With transition-state theory on optB88-vdW//r²SCAN+rVV10, we obtain for the reaction Mo(NMe2)4 → Mo(NMe2)3* + NMe2* (Mo(NMe2)4 = tetrakis(dimethylamido)molybdenum) at a full inhibitor layer of acetylacetone (enol) (bound by Hacac → C5H7O2* + ½ H2; 3.3 per nm²) on Mo(110) (clean surface) (1.54 nm² surface unit cell, gas-phase pressure of 10 Pa) (remark: not checked against measurements; from a constrained structure, not a true saddle; the final products' energy is unknown; the inhibitors move aside, over an unknown barrier; with estimated vibrations) a log10(r_net / s⁻¹) per site at 150 °C, competing reactions neglected of -55.8, a log10(r_net / s⁻¹) per site at 250 °C, competing reactions neglected of -46.2 and a log10(r_net / s⁻¹) per site at 350 °C, competing reactions neglected of -39.6.

With DFT-PBEsol, we obtain for magnesium at the coincidence-lattice interface of molybdenum (110) with the (0001) face of β-phase Si3N4 (1.05 nm² of interface per solute atom, surface cell ratio 15:2, relative rotation 19.5°, residual Si3N4 strain 3.6% / 1.5%) (remark: the same calculation in r2SCAN missed its lab check; an idealized interface, with no sites tried inside the Si3N4; the fracture surfaces are metastable; includes a transfer of charge that parted faces wouldn't have) an effect of solute on work of separation, per solute atom, Rice-Wang (positive = cohesion-enhancing, negative = embrittling), Si3N4-side fracture surface carrying the solute of -1.56 eV.

With DFT (r2SCAN), we obtain for interstitial F at the (211) twin boundary in θ-CuAl2 (GB solute coverage = 2.71 atoms nm⁻²) (remark: may include another fault beside the boundary) a minimum F-Al distance of 1.83 Å and a Δδ_n (normal expansion, relative to clean GB) of 0.17 Å.

With r²SCAN+rVV10, we obtain for R_h^h-stacked bilayer MoS2 (AbA AbA) (out-of-plane pressure of 8 GPa, stacking labeled bottom to top, anions in uppercase) (remark: not checked against measurements) a total energy (enthalpy under pressure) referenced to AbA BcB stacking of 313.07 meV per unit cell and a perpendicular distance between facing atomic planes of neighbouring layers of 3.158 Å.

With CCSD(T)//ωB97X-D3(BJ), we obtain for the gas-phase oxidative addition IrCp(CO) + CH3OH → IrH(CH3O)Cp(CO) (remark: the same calculation in ωB97M-V missed its lab check on activation energies; strong spin-orbit coupling is left out; its basis overbinds saddles with such heavy atoms, so the barrier is probably too low) an activation enthalpy at 298 K relative to the separated reactants on the singlet surface of -56.9 kJ mol⁻¹.

With RPBE on rescaled r²SCAN geometries, we obtain for an unsupported (111) film with a thickness of 1.11 nm, made of Ir (#225) (slab of 5 atomic layers, ordered N adlayer (7.8 atoms/nm²) on the top surface, 300 K, transport along [10-1]) (remark: not checked against measurements) a width-normalised Sharvin conductance G_Sh/W of 20.7 G₀/nm, a ballistic Landauer conductance per cross-sectional area G/A of 1.43 ×10¹⁵ S/m², a ballistic G/A as a fraction of the bulk value of 0.716, a σ/σ_bulk (same constant τ) of 0.467 and a ballistic conductance relative to the clean film along the same crystal direction of 0.796.

With DFT (r2SCAN), we obtain for an O atom (bonded to 1 In and 2 Ga; 2.87 Å from the defect) at interstitial H (charge +1; as a hydroxyl; nearest metals In at 2.6 Å, In at 2.8 Å, In at 2.8 Å, In at 3.0 Å and Ga at 3.1 Å) in amorphous InGaZnO_x (In/Ga/Zn molar ratio 2/1/1) (remark: such values missed their lab check; a learned potential made the glass) a C_Q(¹⁷O) of 6.41 MHz and an EFG asymmetry parameter η of 0.26.

With PBE0-D3(BJ)//ωB97X-D3(BJ), we obtain for dissociative ionization of gaseous InH(NH2) by electron impact to give InH + NH2⁺ + 2 e⁻ (remark: not checked against measurements) a thermodynamic threshold energy at 0 K of 12.73 eV.

Calculations on hydrogen interstitial (H_i) in low-density amorphous InGaZnO4, density 4.75 g/cc with hybrid DFT (HSE06) (remark: a learned potential made the glass; not checked against measurements; leaves out levels buried in the valence band; some of its traps are shallow in r2SCAN, and may ionise in a larger cell) yield a standard deviation over sites of the filled Kohn-Sham defect level (charge -1, as a hydroxyl beside two trapped electrons) of 0.43 eV.

With harmonic transition-state theory on optB88-vdW//rev-vdW-DF2, we obtain for the reaction TiCpCl2* → TiCpCl* + Cl* on Si-terminated C54-TiSi2(111) (remark: the same calculation in rev-vdW-DF2 missed its lab check on barriers) a log₁₀ of the forward rate constant k_f (s⁻¹) at 200 °C of 9.5, a log₁₀ of the forward rate constant k_f (s⁻¹) at 300 °C of 10.0, a log₁₀ of the forward rate constant k_f (s⁻¹) at 400 °C of 10.3 and a common logarithm of the rate constant of the back reaction in s⁻¹ per site, at 300 °C and unit coverages of 10.5.

Calculations on O adatom on a freestanding h-BN monolayer with dielectric-dependent range-separated hybrid r²SCAN (remark: a charge is only barely stable) yield a stable defect charge q (E_F = midgap) of 0.00 e, a highest thermodynamically stable charge state of 0.00 e and a lowest accessible stable charge state q of -2 e.

With DFT (r2SCAN), we obtain for Gd-doped polar orthorhombic Hf0.5Zr0.5O2 (Pca2₁) with Gd on 6.25% of cation sites and charge-compensating vacancies on 1.56% of O sites ((001) epitaxial film, 0% biaxial strain, alloy modeled by one Hf15Zr15Gd2O63 SQS) (remark: not checked against measurements) an a-axis lattice parameter of 5.284 Å, a unit-cell edge b of 5.070 Å and a c of 5.110 Å.

With ωB97M-V//ωB97X-D3(BJ), we obtain for the gas-phase dissociative electron attachment e⁻ + InH2(hmds) → InH2⁻ + hmds (hmds: bis(trimethylsilyl)amido) (remark: not checked against measurements) a thermodynamic threshold energy at 0 K of 2.17 eV.

Calculations on the gas-phase reaction CrCl → Cr + Cl with CCSD(T)//PBE0-D3(BJ) (remark: a large T1 diagnostic) yield a bond dissociation enthalpy, ΔH_298 of 370.1 kJ mol⁻¹.

Calculations on the gas-phase formation of Mo(SiH3)Cl4 and SiH3Cl from MoCl5 and Si2H6 by silylation with PW6B95-D3(BJ)//ωB97X-D3(BJ) (remark: not checked against measurements) yield a ΔH_rxn at 298 K of -55.6 kJ mol⁻¹.

With PBEsol + harmonic transition-state theory on rescaled r²SCAN geometries and vibrations, we obtain for O interstitial migration in Ta2N (#162) ([001] direction, where diffusivity is lowest) (remark: not checked against measurements) a common logarithm of the diffusion constant in m² s⁻¹ at 100 °C of -35.5, a common logarithm of the diffusion constant in m² s⁻¹ at 400 °C of -22.4, a common logarithm of the diffusion constant in m² s⁻¹ at 800 °C of -16.3, an Arrhenius activation energy E_a of diffusion at 400 °C of 2.18 eV and a log10 of the diffusion pre-exponential factor D_0 (m²/s) at 400 °C of -6.1.

With ωB97M-V//ωB97X-D3(BJ), we obtain for gaseous In(OH) (name: hydroxoindium) (remark: not checked against measurements; more diffuse functions might bind the anion more) an EA_ad of 0.03 eV and an anion vertical detachment energy of 0.10 eV.

With harmonic transition-state theory on RPBE//rev-vdW-DF2, we obtain for splitting of chemisorbed SiCl3F into adsorbed SiCl3 and a fluorine adatom on Si-terminated Mo5Si3(110) a common logarithm of the rate constant of the back reaction in s⁻¹ per site, at 300 °C and unit coverages of 1.4 and a log10 of the fraction of gas-phase collisions with the surface that lead to reaction at 300 °C of -15.8.

With HSE06-D3(BJ)//r²SCAN+rVV10, we obtain for the reaction O-Hf(C5H5)(NMe2)2* + H → O-Hf(C5H5)(NMe2)* + HNMe2 (ligand's removal by a hydrogen atom; following O-H* + HfCp(NMe2)3 → O-Hf(C5H5)(NMe2)2* + HNMe2; the grafted Hf is bonded to one O of the surface) on α-cristobalite SiO2(101) with single silanols (one OH per surface Si) at 4.9 per nm² (1.63 nm² supercell) (remark: not checked against measurements; other bonds change too) an E_b,rev referenced to the adsorbed products of 1.17 eV and an overall energy barrier including desorption (largest rise from any state to a later one) of 1.06 eV.

With hybrid DFT (HSE06), we obtain for Sc substitutional at the Mo site of freestanding single-layer 2H-MoTe2 (remark: the spin is unsure; such sites, shapes and spins missed their lab check) a total spin magnetisation (q = +1) of 2 μ_B, a total spin magnetisation (q = 0) of 3 μ_B and a total spin magnetisation (q = -1) of 2 μ_B.

Calculations on a shorted capacitor of polar (Pca21) Hf0.5Zr0.5O2 (001) between Si-ended WSi2(001) electrodes (8 cation planes thick, ordered alloy, tetragonal WSi2 strained to fit the film, abrupt single-domain model, polarization counted from cubic fluorite, polarized from bottom to top, with one O moved from the film's outermost layer into the electrode at the top interface, one per 53 Å², neutral cell) with r²SCAN+rVV10 (remark: not checked against measurements) yield a Bader electron transfer from the defect to the bottom electrode atoms of 0.07, a Bader electron transfer from the defect to the top electrode atoms of -1.12, a Bader charge of the moved O of -1.65 e and a depth of the moved O past the electrode's first metal plane of 2.56 Å.

Calculations on the dissociation of adsorbed CCCHCHCHCHCHO into adsorbed CCCHCHCHCHCO and H on Cu(111) with optB88-vdW//rev-vdW-DF2 (remark: the same calculation in rev-vdW-DF2 missed its lab check) yield an activation energy from the adsorbed reactant of 1.37 eV.

Calculations on the reaction Si-O + NH3 → Si-NH2 + H-O of one molecule with one Si-O bond in amorphous Si2N2O (at one 1.61 Å bond picked as typical, with the attacked Si bonded to 3 O and 1 N, and the leaving O to 2 Si at an angle of 122° to the bond, with the molecule beside it, before it reacts) with r²SCAN+rVV10 (remark: a learned potential made the glass; other bonds change too) yield a net Bader charge of the silicon atom under attack of 3.22 e, a QTAIM charge of the leaving O atom of -1.65 e, a Bader charge on the N atom of the molecule of -1.40 e and a Bader charge on the transferred H atom of 0.45 e.

With hybrid DFT (HSE06), we obtain for Cu replacing Si in 4H-SiC (4H polytype, charge -2, spin 1/2, on the hexagonal site of Si, about Cs symmetry, nucleus: Cu with 4 C at 2.01 to 2.05 Å, part of the defect and with the most spin) (remark: transition-metal guests' couplings missed their lab check; the orbital term is left out, and may be large) an axial hyperfine parameter b of copper-63 (A∥ = a_iso + 2b) of -170 MHz.